Rh₃Co₇ in Amm2, #38 | SevenNet-l3i5 (machine-learned potential) (remark: without LO-TO splitting) | highest-frequency Γ mode without LO–TO splitting 311 cm-1
TeAsI in P2₁/m, #11 | MACE-MPA-0+D3(BJ) (machine-learned potential) (remark: without LO-TO splitting) | highest-frequency Γ mode without LO–TO splitting 220 cm-1
Zr₂TiN in Immm, #71 | PET-OMAD-S (machine-learned potential) (remark: without LO-TO splitting) | highest-frequency Γ mode without LO–TO splitting 649 cm-1
Hf₄TiN₄ in I4/m, #87 | PBEsol (remark: without LO-TO splitting) | highest-frequency Γ mode without LO–TO splitting 614 cm-1
Ti₂V₂CN₃ in R3̄m, #166 | PBEsol (remark: without LO-TO splitting) | highest-frequency Γ mode without LO–TO splitting 695 cm-1
In₃GaAlSb₅ in Imm2, #44 | MACE-MPA-0+D3(BJ) (machine-learned potential) (remark: without LO-TO splitting) | highest-frequency Γ mode without LO–TO splitting 294 cm-1
SrZn₂In in R3m, #160 | PET-OMat-S (machine-learned potential) (remark: without LO-TO splitting) | highest-frequency Γ mode without LO–TO splitting 180 cm-1
IrPt₄Ni₅ in P4/mmm, #123 | PET-OMat-S (machine-learned potential) (remark: without LO-TO splitting) | highest-frequency Γ mode without LO–TO splitting 247 cm-1
Cs₂CaCl₂I₂ in I4/mmm, #139 | PBEsol (remark: without LO-TO splitting) | highest-frequency Γ mode without LO–TO splitting 244 cm-1
PdAuSn in I4mm | PBEsol (remark: without LO-TO splitting) | highest-frequency Γ mode without LO–TO splitting 155 cm-1
MgSc₂Au₂ in P4/mbm, #127 | PET-OMat-S (machine-learned potential) (remark: without LO-TO splitting) | highest-frequency Γ mode without LO–TO splitting 252 cm-1
Ag7Zn2Ga2 in Imm2 | PBEsol (remark: without LO-TO splitting) | highest-frequency Γ mode without LO–TO splitting 184 cm-1
MgNbOsGa in F4̄3m, #216 | PBEsol (remark: without LO-TO splitting) | highest-frequency Γ mode without LO–TO splitting 332 cm-1
PbCd₃S₄ in Cm, #8 | PBEsol (remark: without LO-TO splitting) | highest-frequency Γ mode without LO–TO splitting 308 cm-1
RuIrCo₄ in Amm2, #38 | PBEsol (remark: without LO-TO splitting) | highest-frequency Γ mode without LO–TO splitting 288 cm-1
CoPd₃Ni₄ in I4/mmm, #139 | SevenNet-l3i5 (machine-learned potential) (remark: without LO-TO splitting) | highest-frequency Γ mode without LO–TO splitting 230 cm-1